Simulation summary

formula & space group & case & method & remark & result \\
\hline
unsupported 6-cation-layer ZrO$_2$ (-111) slab cleaved from the monoclinic P21/c phase & - & (2×1) surface supercell, unpassivated, 2 Al_Zr + 1 V_O per 89 Å², dopants in the central layers & one-shot HSE06 on r²SCAN+rVV10 orbitals and geometries & not checked against measurements & solution energy (taking up corundum and giving off monoclinic ZrO2) 1.550 eV per Al \\
Si$_2$H$_6$ on nickel-terminated δ-Ni$_2$Si(100) (axes b < a < c) with a pre-existing silicon coverage of 13.4 atoms per nm² & - & 1.05 nm² surface supercell & optB88-vdW//rev-vdW-DF2 & the same calculation in rev-vdW-DF2 missed its lab check on clean surfaces & adsorption energy (negative if bound) -0.53 eV \\
bare anatase TiO2(101) & - & ordered monolayer of the carboxylic acid C7H5F9O2 (R-COOH → RCOO* + H*, R = 1H,1H,2H,2H-perfluorohexyl, H* on a surface anion) & r²SCAN+rVV10 on rev-vdW-DF2 geometries & this kind of calculation missed its lab check & packing density with the lowest energy per molecule (out of 2.07, 2.58 and 3.45) 2.58 molecules/nm² \\
SiH3OC(CF3)(CHC(CF3)(O)) adsorbed on Rh(100) & - & - & detailed balance with unit sticking on optB88-vdW//rev-vdW-DF2 & the same calculation in rev-vdW-DF2 missed its lab check on binding energies; some starts fell apart, so it may be short-lived & log10 of the desorption rate constant in s⁻¹ (200 °C) -9.7; log10 of the desorption rate constant in s⁻¹ (300 °C) -4.6; log10 of the desorption rate constant in s⁻¹ (400 °C) -1.0 \\
vapor-phase GeH$_2$ insertion into a bond of Ta(CH$_3$)$_3$Cl$_2$ producing Ta(GeH$_2$CH$_3$)(CH$_3$)$_2$Cl$_2$ & - & - & ωB97M-V//ωB97X-D3(BJ) & this method missed its lab check on activation energies; part of the path wasn't followed, so the barrier may be higher & transition-state enthalpy at 298 K (relative to the separated reactants, singlet path) -14.2 kJ/mol \\
amorphous In-Ga-Zn oxide (In:Ga:Zn = 1:4:1) & - & Zn atom (bonded to 5 O at 2.00 to 2.31 Å), defect-free, quenched sample 3 & DFT (r2SCAN) & such values missed their lab check; a learned potential made the glass & quadrupole coupling C_Q of ⁶⁷Zn 27.0 MHz; field-gradient asymmetry η 0.40 \\
amorphous ternary oxide containing gallium and zinc in a mole ratio of 5 to 1 & - & O atom (bonded to 3 Ga at 1.83 to 2.07 Å), pristine structure from quench run 5 & HSE06 on r²SCAN geometries & such values missed their lab check; a learned potential made the glass & quadrupole coupling C_Q of ¹⁷O 5.81 MHz \\
zincblende GaAs & - & S$_{\mathrm{As}}$-Ga$_{\mathrm{As}}$ pair, charge 0, spin 1/2, about C1 symmetry, nucleus: Ga with 1 Ga at 2.37 Å and 3 As at 2.46 to 2.47 Å, 2.37 Å from the atom with the most spin & r²SCAN on HSE06 geometries & sensitive to the k-mesh & net spin on the atom (in its Voronoi cell) 0.002 electrons \\
H-Ge(111) surface with each top Ge atom singly terminated & - & etch step (*Ge)GeF3 + HF(g) + H2O(g) → *GeH + GeF4(g) + H2O(g) (HF breaking the last Ge-Ge back bond, with H2O as the proton's relay; once the site has reacted with 2 HF), 1.25 nm² supercell & HSE06-D3(BJ)//r²SCAN+rVV10 with a ωB97M-V cluster correction & not checked against measurements; a better way to the gas may need less; may include the relief of strain in an etched pit; other bonds change too; the product probably lies well above its usual form & desorption energy of both gaseous products 0.91 eV \\
polar orthorhombic HfO$_2$ (space group Pca2_1) with 6.25% of the cations replaced by La and 6.25% by V & - & zero stress, single Hf$_{28}$La$_2$V$_2$O$_{64}$ SQS, homogeneous polarization switching via Pbcm, O ions crossing the cation planes & r²SCAN+rVV10 & not checked against measurements & switching barrier 128.4 meV per formula unit; energy of the reversed state relative to the start, with the dopants left in place 14.6 meV per formula unit; spontaneous polarization (half the charge switched along c) 78.2 μC/cm² \\
Pt(111)/monoclinic HfO$_2$(010)/Pt(111) stack & - & O atom (bonded to 1 Si at 1.68 Å and 2 Hf at 2.06 to 2.17 Å; bonded to the added Si; 3.9 Å into the monoclinic HfO2(010) from the electrode's outer plane) at Si on Hf's site (3.2 Å into the monoclinic HfO2(010) from the electrode's outer plane) in a stack & PBEsol ΔSCF on r²SCAN geometries & atoms' shifts narrowly missed their lab check; one small model of the interface; atoms move off their sites; the shift's zero is unsure by a few tenths of an eV & core-level O 1s binding-energy shift (relative to the mean line 3 to 5.5 Å from the metal in the monoclinic HfO2(010) without the defect) 0.60 eV; initial-state part of the O 1s shift (relative to the mean line 3 to 5.5 Å from the metal in the monoclinic HfO2(010) without the defect) 0.22 eV; final-state (screening) part of the O 1s shift (relative to the mean line 3 to 5.5 Å from the metal in the monoclinic HfO2(010) without the defect) 0.38 eV \\
OH/H-terminated Si(100)-(2×1) (one of each per dimer, all OH on the same side of the dimer row) & - & band of the bend of OH bonded to Si (mixed with the Si-O stretch of OH bonded to Si; motion of the slab's own bonds; one mode per cell) at the reacting site after the step O-H* + HfCl4 → O-HfCl3* + HCl, 1.2 nm² supercell & rev-vdW-DF2 & not checked against measurements; the product may have lower forms & infrared intensity (per cell, field normal to the surface) 4.0 km/mol \\
HfC & Fm-3m, cubic & (110) cleavage, stepped cleavage surface, 4.64 Å × 6.56 Å surface cell & PBEsol on rescaled r²SCAN geometries & not checked against measurements & relaxed work of separation (both faces together, for the lowest structure found in r2SCAN) 6.00 J/m² \\
fluorinated m-HfO$_2$(-111) slab with 18.3 F atoms per nm² of surface & - & Zn atom (bonded to 2 C) of intact adsorbed ZnEt2, adsorbed at an areal density of 0.76/nm² & PBEsol ΔSCF on r²SCAN+rVV10 geometries & not checked against measurements; the surface is metastable, as it has a lower form; a bond of the surface opens & core-level Zn 2p3/2 binding-energy shift (relative to Zn bonded to 2 C in gaseous ZnEt2) -0.35 eV \\
4H-SiC & P63mc & Mg on Si's site next to P on C's site, 4H polytype, charge +2, spin 3/2, on the quasi-cubic site of C and the quasi-cubic site of Si, about C3v symmetry, nucleus: C with 3 Si at 1.85 to 1.89 Å and 1 Mg at 2.09 Å, with the most spin, mean of 3 alike & hybrid DFT (HSE06) & - & isotropic ¹³C hyperfine coupling a 16.9 MHz; axial ¹³C hyperfine coupling b (A∥ = a + 2b) 17.3 MHz; net spin on the atom (in its Voronoi cell) 0.556 electrons; net s spin on the atom (in its PAW sphere) 0.017 electrons; net p spin on the atom (in its PAW sphere) 0.301 electrons \\
monoclinic ZrO$_2$ & P2$_1$/c, monoclinic & Sr$_{\mathrm{Zr}}$-Si$_{\mathrm{Zr}}$ pair, charge -1, spin 1/2, about C1 symmetry, nucleus: Sr with 8 O at 2.27 to 3.05 Å, part of the defect, 4.59 Å from the atom with the most spin & DD-PBE0 on HSE06 geometries & this charge is never the stable one; the isotropic part lacks core polarization & isotropic ⁸⁷Sr hyperfine coupling a -3.08 MHz; axial ⁸⁷Sr hyperfine coupling b (A∥ = a + 2b) -1.41 MHz \\
Cu substituting for Si at the coincidence interface of Si-terminated CoSi2(111) with Ti(0001) & - & one solute atom per 0.86 nm², matched at 7:12 surface cells, rotated by 10.9°, Ti strained by -2.2% and -2.2% & DFT-PBEsol & the same calculation in r2SCAN missed its lab check; an idealized interface, with no sites tried inside the Ti; the partner has distorted; the interface was relaxed in a higher electronic state; the conductor would break within itself first & Rice-Wang change in the work of separation per solute atom (negative if embrittling) (solute on the CoSi2 fracture surface) 0.08 eV \\
amorphous ternary oxide containing indium and zinc in a mole ratio of 1 to 5 & - & In atom (bonded to 6 O; 3.98 Å from the defect) at an O vacancy (charge +2; the missing O was bonded to 4 Zn; nearest metals Zn at 1.9 Å, Zn at 1.9 Å, Zn at 2.1 Å, Zn at 2.3 Å and Zn at 3.4 Å) & DFT (r2SCAN) & not checked against measurements; a learned potential made the glass; includes a lasting rearrangement of the glass; without the cell's charged background, about 0.2 eV higher per unit of positive charge; with the core hole its sign may differ & initial-state In 1s binding-energy shift (relative to its element's mean in the defect-free film) -0.67 eV; initial-state In 1s binding-energy shift (relative to the same atom without the defect) -0.13 eV \\
zircon-type ZrSiO$_4$ & - & H$_{\mathrm{i}}$-Al$_{\mathrm{Si}}$ pair, charge 0, C1 symmetry, local vibrational mode: the 4th highest of 4, mostly of atoms other than the defect's H, in a phonon gap & DFT (r2SCAN) & its lab check passed, but had no case like this; may lie within the host's longitudinal optical band & isotope shift of the harmonic wavenumber (D in place of the defect's H) -8.7 cm-1; harmonic H/D wavenumber ratio (D in place of the defect's H) 1.012 \\
gas-phase dissociative electron attachment e⁻ + BMe2(CH2SiMe3) → BMe(CH2SiMe3)⁻ + CH3 & - & - & CCSD(T)//ωB97X-D3(BJ) & not checked against measurements & thermochemical threshold energy at 0 K 4.17 eV \\
LaCl$_3$(10-10) & - & reaction La(dmpe)* + 3 Cl* → La vacancy + LaCl3(dmpe)(g) (dmpe = 1,2-bis(dimethylphosphino)ethane) at a top La atom (originally bonded to 8 Cl), surface unit cell of 1.96 nm² & HSE06-D3(BJ)//r²SCAN+rVV10 & not checked against measurements & desorption energy of the etch product 5.41 eV \\
the reaction Al(C2H5)2(EtCp)* → Al(C2H5)(EtCp)* + C2H5* on Al/Co-terminated CoAl(110) & - & - & optB88-vdW//rev-vdW-DF2 & the same calculation in rev-vdW-DF2 missed its lab check; an adsorbate's ring lies on the surface, and has nearly left its metal & activation barrier from the adsorbed reactant 0.05 eV \\
reaction MoO$_2$Br$_2$* + Si* → MoO$_2$Br* + SiBr* on Si-terminated Mo$_3$Si(110) precovered with 8.9 Si per nm² & - & 1.35 nm² surface supercell & harmonic transition-state theory on r²SCAN+rVV10//rev-vdW-DF2 & the same calculation in rev-vdW-DF2 missed its lab check on clean surfaces' barriers; the surface itself rearranges; only an estimate, as no saddle converged; may be too fast, as any rise to the separated fragments isn't counted & log10 of the forward rate constant in s⁻¹ (200 °C, per site at unit coverages) 8.3; log10 of the forward rate constant in s⁻¹ (300 °C, per site at unit coverages) 9.1; log10 of the forward rate constant in s⁻¹ (400 °C, per site at unit coverages) 9.6 \\
product complex of the gas-phase ligand exchange Ir(Me-amd)(CO)2 + AlH3 → IrH(CO)2 + AlH2(Me-amd) & - & singlet; Me-amd: N,N'-dimethylacetamidinate & ωB97X-D3(BJ) & - & Ir-N distance (bond that the reaction breaks) 2.07 Å; Ir-N Mayer bond order (bond that the reaction breaks) 0.50; Al-H distance (bond that the reaction breaks) 2.48 Å; Al-H Mayer bond order (bond that the reaction breaks) 0.09; Ir-H distance (bond that the reaction forms) 1.63 Å; Ir-H Mayer bond order (bond that the reaction forms) 0.80 \\